| crystal | space group | case | functional | remark | result |
|---|---|---|---|---|---|
| CeNb3O9 | Pmma, no. 51 | - | r²SCAN | - | formation energy -3.1 eV per atom |
| SrGeO3 | P-1, no. 2 | - | HSE | - | net magnetic moment 0.0 μB per atom |
| HgSc2Hf2N3 | P6_3/mmc, no. 194 | (10-12) face | LDA | - | work function 3.6 eV |
| BaAu2Sn | P63/mmc | - | r²SCAN | - | volume 28 Å³ per atom |
| Zn8Ga4TaSb3N16 | P1, no. 1 | (1 -1 0) face | r²SCAN | may be polar | surface energy 1.5 J/m² |
| Na2Sr7O8 | P-3m1, no. 164 | - | r2SCAN+rVV10 | - | theoretical band gap 3.4 eV |
| ScNbFeAl3 | R3m, no. 160 | - | r²SCAN | - | largest atomic moment 2.60 μB; magnetisation 0.45 T; size of the spin polarisation at Fermi level 23 %; lead of parallel spins over the best other order 4 meV per magnetic atom |
| MnFe2B3 | Cmcm | - | r²SCAN | - | shear modulus 182 GPa; Young's modulus 434 GPa |
| GaAl2N3 | P61 | (11-21) surface | r²SCAN | may be polar | surface energy 2.7 J/m² |
| BaBeTe2 | I-42d | (110) surface | r2SCAN+rVV10 | - | ionization potential 4.0 eV |
| LiCuCdGeS4 | I-4, no. 82 | - | r²SCAN | - | shear modulus 23 GPa; Young's modulus 61 GPa |
| CsIn3Br6 | Pnnm, no. 58 | - | r2SCAN+rVV10 | - | formation energy -1.1 eV per atom |
| KYCdTe3 | Cmcm | - | HSE | - | volume 35 Å³ per atom |
| Na3C2As | P3m1, no. 156 | - | r²SCAN | - | net magnetic moment 0.0 μB per atom |
| o-Ni4B3 | - | (0 1 3) face, treated as non-magnetic | GGA-PBEsol | - | work function 5.2 eV |
| K2BaO2 | P-3m1, no. 164 | - | r2SCAN+rVV10 | - | density 3.96 g/cm³; cohesive energy 3.77 eV/atom |
| W9FeAl | Cmmm, no. 65 | - | r²SCAN | - | volume 15 Å³ per atom |
| LiAl7O2N6 | P2/m, no. 10 | - | r²SCAN | - | theoretical band gap 4.5 eV |
| NaLi2Al3Sb2Te2Br2 | Pmc21 | - | r²SCAN | - | electronic permittivity by r2SCAN 5.42 |
| La4Al3O10 | I4/mmm, no. 139 | - | r²SCAN | - | bulk modulus 195 GPa |
| LiNiAl2 | Fm-3m, no. 225 | (2 1 0) face, treated as non-magnetic | r²SCAN | - | work function 3.4 eV |
| Ba5O4 | I4/m, no. 87 | - | r²SCAN | - | theoretical band gap 0.0 eV |
| Nd2MgGeO6 | P2_1/c, no. 14 | - | HSE | 4f levels left out | theoretical least direct gap 6.69 eV |
| Ti6GaC | R-3, no. 148 | - | r²SCAN | - | shear modulus 61 GPa; Young's modulus 158 GPa |